Simulation summary

compound; space group; case; theory; result; measured
Ta2Ca3O8; C2/m; -; DFT-r2SCAN; volumetric mass density 5.337 g/cm3; -
Sn4MgSe5; C2/m; -; DFT-HSE06; "volumetric mass density 5.657 g/cm3; ⟨d_NN⟩ 2.848 Å; lattice parameter a 13.96 Å; b 4.189 Å; c-axis length 10.32 Å; ∠(a, c) of the conventional cell 119.6 degrees"; -
MgCd5Se4Te2; P3m1; -; DFT-r2SCAN; "volumetric mass density 5.253 g/cm3; ⟨d_NN⟩ 2.678 Å; lattice parameter a 4.422 Å; c-axis length 21.61 Å; mean distance between the magnesium site and the 4 closest atoms 2.628 Å"; -
Zn2Cd2MgPbSe6; Cm; -; DFT-r2SCAN; "volumetric mass density 5.481 g/cm3; ⟨d_NN⟩ 2.545 Å; lattice parameter a 15.38 Å; b 4.213 Å; c-axis length 10.63 Å; ∠(a, c) of the conventional cell 111.0 degrees"; -
BiZnO2I; I4mm; -; DFT-HSE06; "volumetric mass density 7.109 g/cm3; ⟨d_NN⟩ 2.377 Å; lattice parameter a 3.928 Å; c-axis length 13.12 Å; mean distance between the zinc site and the 4 closest atoms 2.043 Å"; -
HgSb2S4; C2/m; -; DFT-HSE06; "volumetric mass density 5.104 g/cm3; ⟨d_NN⟩ 2.402 Å; lattice parameter a 14.85 Å; b 3.961 Å; c-axis length 14.25 Å; ∠(a, c) of the conventional cell 117.3 degrees"; -
PtTiCuAl3; Pmm2; -; DFT-r2SCAN; "volumetric mass density 6.347 g/cm3; ⟨d_NN⟩ 2.523 Å; lattice parameter a 4.095 Å; b 4.131 Å; c-axis length 5.993 Å; mean distance between the titanium site and the 10 closest atoms 2.778 Å"; -
CoNiCu4; P2/m; -; DFT-r2SCAN; "volumetric mass density 9.198 g/cm3; ⟨d_NN⟩ 2.487 Å; average distance d_avg from Ni to the 12 nearest atoms 2.506 Å; average distance d_avg from Co to the 12 nearest atoms 2.510 Å"; -
InBa2PO6; Fm-3m; +0.75% (001) biaxial strain; DFT-HSE06; "volumetric mass density 6.952 g/cm3; ⟨d_NN⟩ 2.003 Å; shortest Ba–neighbor distance in the first coordination shell 2.797 Å; longest Ba–neighbour distance in the first coordination sphere 2.815 Å; out-of-plane strain normal to (001) -0.647 %"; -
HgNa2Te2; I4/mmm; -; DFT-HSE06; "volumetric mass density 4.463 g/cm3; ⟨d_NN⟩ 2.873 Å; lattice parameter a 4.590 Å; c-axis length 17.73 Å; mean distance between the sodium site and the 5 closest atoms 3.277 Å"; -
3R-FeCuO2; -; -; DFT-r2SCAN; "volumetric mass density 5.543 g/cm3; ⟨d_NN⟩ 1.874 Å; lattice parameter a 3.023 Å; c-axis length 17.19 Å; mean distance between the iron site and the 6 closest atoms 2.034 Å"; density 5.52 g/cm³ (delafossite, calculated from cell of artificial material, X-ray density), a = 3.03, c = 17.09 Å (delafossite)
Al5PtZn; P4/mmm; -; DFT-r2SCAN; "volumetric mass density 5.666 g/cm3; ⟨d_NN⟩ 2.621 Å; lattice parameter a 4.115 Å; c-axis length 6.843 Å; mean distance between the zinc site and the 12 closest atoms 2.850 Å"; -
ordered ZrS0.5SeTe0.5; P3m1; -; r2SCAN+rVV10; "volumetric mass density 5.211 g/cm3; ⟨d_NN⟩ 2.684 Å; lattice parameter a 3.808 Å; c-axis length 12.69 Å; mean first-shell distance at the Zr site 2.648 Å"; -
BiNiPd; P-62m; -; DFT-r2SCAN; "volumetric mass density 11.67 g/cm3; ⟨d_NN⟩ 2.613 Å; lattice parameter a 6.499 Å; c-axis length 4.367 Å; mean distance between the bismuth site and the 9 closest atoms 2.784 Å"; -
Al2PdNiTa2; C2/m; -; DFT-r2SCAN; "volumetric mass density 10.99 g/cm3; ⟨d_NN⟩ 2.613 Å; lattice parameter a 8.517 Å; b 5.068 Å; c-axis length 4.969 Å; ∠(a, c) of the conventional cell 125.0 degrees"; -
Co3IrRu2Ta2; C2/m; -; DFT-r2SCAN; "volumetric mass density 14.53 g/cm3; ⟨d_NN⟩ 2.645 Å; lattice parameter a 9.132 Å; b 5.344 Å; c-axis length 5.321 Å; ∠(a, c) of the conventional cell 124.8 degrees"; -
Ag5Ni; Cmmm; -; DFT-r2SCAN; "volumetric mass density 10.28 g/cm3; ⟨d_NN⟩ 2.776 Å; lattice parameter a 4.054 Å; b 11.94 Å; c-axis length 3.992 Å; mean distance between the nickel site and the 12 closest atoms 2.807 Å"; -
Sn2Zn3SiP6; C2; -; DFT-r2SCAN; "volumetric mass density 4.216 g/cm3; ⟨d_NN⟩ 2.344 Å; lattice parameter a 12.40 Å; b 5.532 Å; c-axis length 7.845 Å; ∠(a, c) of the conventional cell 108.6 degrees"; -
InNiAu2; I-4m2; -; DFT-r2SCAN; "volumetric mass density 14.35 g/cm3; ⟨d_NN⟩ 2.842 Å; lattice parameter a 4.019 Å; c-axis length 8.131 Å; mean distance between the nickel site and the 12 closest atoms 2.853 Å"; -
BiGa2Rh4V4Sb; I-4; -; DFT-HSE06; "volumetric mass density 8.752 g/cm3; ⟨d_NN⟩ 2.480 Å; lattice parameter a 5.906 Å; c-axis length 11.81 Å; mean distance between the vanadium site and the 10 closest atoms 2.796 Å"; -
Ca3N2; P63/mmc; -; DFT-r2SCAN; "volumetric mass density 2.598 g/cm3; ⟨d_NN⟩ 2.373 Å; lattice parameter a 3.984 Å; c-axis length 13.79 Å; mean first-shell distance at the Ca site 2.444 Å"; Ca3N2 (Ia-3): density 2.63 g/cm³ (288 to 298 K)
InCu3; Pm-3m; -; DFT-r2SCAN; "volumetric mass density 9.168 g/cm3; ⟨d_NN⟩ 2.694 Å; lattice parameter a 3.810 Å; mean distance between the indium site and the 12 closest atoms 2.694 Å"; -
InGa2Ge; R-3m; -; DFT-r2SCAN; "volumetric mass density 6.599 g/cm3; ⟨d_NN⟩ 2.953 Å; mean distance between the germanium site and the 12 closest atoms 2.996 Å"; -
chalcopyrite BeSiP2; -; -; DFT-r2SCAN; "volumetric mass density 2.466 g/cm3; ⟨d_NN⟩ 2.194 Å; lattice parameter a 5.115 Å; c-axis length 10.20 Å; average distance d_avg from Be to the 4 nearest atoms 2.176 Å"; -